Calculated properties

fluorinated α-Al2O3(0001) with 10.2 F/nm², reaction Al* + 3 F* + 2 HCl(g) → Al vacancy + AlFCl2(g) + 2 HF(g) at a top Al atom (originally bonded to 3 F and 3 O), 1.37 nm² cell of a rebuilt version of the surface; ωB97M-V//r²SCAN+rVV10 (remark: r2SCAN+rVV10 missed its lab check on which materials etch; the starting site has a lower form; the surface has many rebuilt forms, and lower ones may exist); overall reaction energy per removed atom: 5.01 eV
hexagonal GeO2, P_{Ge} center; DD-RSH-CAM (remark: a lower state may be missing; the host's gap may be too wide; this method missed its lab check); trap level Et − Ev (-/+): 7.81 eV; trap depth Ec − Et (-/+): 0.85 eV
aqueous germanium–hydrogen bond oxidation in the Ge(SiH3)2F–H cluster model of SiGe with HO2⁻ as the oxidizing agent, microsolvated by 3 additional H2O, c(etchant) = 1 mol/L, oxidation in multiple steps; LC-ωPBE-D3(BJ)/SMD//B3LYP-D4 (remark: this method missed its lab check); Gibbs free energy of the reactant complex relative to the separated reactants at 25 °C: 10.5 kJ/mol; G(adduct intermediate) − G(separated reactants) at 25 °C: -15.0 kJ/mol; Gibbs energy of the second transition state relative to the separated reactants (Ge-O forms, H-O forms, Ge-H breaks, O-O breaks and H transfer, 25 °C): 124.1 kJ/mol; Gibbs energy ΔG of the post-reactive complex relative to the reactants at infinite separation (25 °C): -385.5 kJ/mol
structurally distorted (100)-oriented cubic TaN with a bare surface, C atom (bonded to 3 H and Si; one of 4 alike) of intact adsorbed SiMe3(NHSiMe3), surface concentration Γ = 0.65 nm⁻²; r²SCAN ΔSCF on r²SCAN+rVV10 geometries (remark: not checked against measurements; the thin slab distorts; the surface is metastable, as it has a lower form; the slab is probably too thin, so it may be 0.4 eV off; at best metastable, as a reacted form is lower; the hole is probably overscreened in this small cell); core-level C 1s binding-energy shift (relative to C bonded to 3 H and Si in gaseous SiMe3(NHSiMe3), after adding the adsorbate-free surface's work function): -0.40 eV; final-state (screening) part of the C 1s shift (relative to C bonded to 3 H and Si in gaseous SiMe3(NHSiMe3), after adding the adsorbate-free surface's work function): -1.59 eV
monoclinic ZrO2 (P21/c), Al on Zr's site next to interstitial H, charge -2, C1 symmetry; RPBE at r²SCAN's lattice; shortest defect bond length d_H-Zr from a single-k-point calculation in the 72-site supercell: 1.969 Å; average distance between the defect Al and its 4 neighbouring O atoms in a supercell of 72 lattice sites sampled at a single k-point: 1.913 Å
short-circuited MoN(0001)/HfO2(001)/MoN(0001) capacitor with a polar Pca2_1 film and N-terminated electrodes, 8 cation planes thick, NiAs-type MoN strained to fit the film, abrupt single-domain model, polarization counted from cubic fluorite, polarity named as it started, planes counted from the interface that the polarization points away from; r²SCAN+rVV10 (remark: not checked against measurements; the electrode is strained by up to 5.7%; the film didn't stay uniform, so its phase and any polarization are only the starting ones; an electrode reconstructed); mean Bader charge per cation in cation plane 7: 2.65 e; mean Bader charge per cation in cation plane 8: 2.57 e
diamond cubic Si (Fd-3m), Se_{Si}–Sb_{Si} center, total magnetic moment 0 μB for q = +1 and 1 μB for q = 0; DD-r²SCAN (remark: it has rearranged away from the named sites; from an extrapolated curve; such barriers missed their lab check, and real ones can be far lower); classical electron trapping barrier from configuration-coordinate potential energy curves, defect charge +1 before capture: 0.13 eV
adsorbed H atom on the Al-terminated RuAl(100) surface precovered with 5.6 CH3/nm², slab area 1.07 × 10⁻¹⁴ cm² per cell; rev-vdW-DF2; d_min(H–Ru), adsorbate H to surface Ru: 1.66 Å